DFT results

With r²SCAN, we obtain for tetragonal As2 Nb1 Sc1 [I4<sub>1</sub>/amd, tetragonal] a net magnetic moment of 0.00 μB per atom.
Experiment gives SnSe (Pnma) a formation enthalpy of -88.7 kJ/mol (298.15 K). With optB86b-vdW, we obtain for α-tin monoselenide a formation energy of -0.47 eV per atom.